Simulation summary

When the (111) surface plane of L12-ordered Au3Cu (t_film = 6.9 Å) is calculated with PBEsol, the WF is 5.25 eV. When the (001) surface of rock-salt LuBi in Fm-3m (15.3 Å film) is calculated with PBEsol, the WF is 4.07 eV. We ran PBEsol on the (11-20) surface of NiCuSb2 in P-3m1 (8.1 Å film) and found that its WF is 4.58 eV. When the (11-20) surface plane of TaWC in P3m1, trigonal (t_film = 4.6 Å) is calculated with r2SCAN+rVV10, the WF is 3.85 eV. When a slab cut parallel to the (100) plane of strontium monosilicide (approximately 9 Å thick, with Sc on the outermost Sr sites) is calculated with PBE, the WF is 3.93 eV. When a nanosheet of ordered W0.5Mo0.5Te2 in Pm, monoclinic (2L) is calculated with vdW-DF-cx, the WF is 4.45 eV. When the (101) surface plane of YTi2Ga4 in I4/mmm, tetragonal (t_film = 4.2 Å) is calculated with optB88-vdW, the WF is 4.30 eV. We ran LDA on a nanosheet of PbSiN2 in P3m1, trigonal (2L) (remark: doubtful) and found that its WF is 6.25 eV. When the (110) surface plane of TiGeSi in F222, orthorhombic (t_film = 8.4 Å) is calculated with PBEsol, the WF is 4.07 eV. We ran PBE on the (010) surface plane of PdNiGe2 in P2_1/m, monoclinic (t_film = 7.0 Å) and found that its WF is 4.52 eV. We ran PBEsol on the (10-10) surface plane of L11 NiCu (t_film = 5.7 Å) and found that its WF is 4.85 eV. When the (11-20) surface plane of WC-type chromium monocarbide in P-6m2, hexagonal (t_film = 6.7 Å) is calculated with PW91 (remark: doubtful), the WF is 4.29 eV.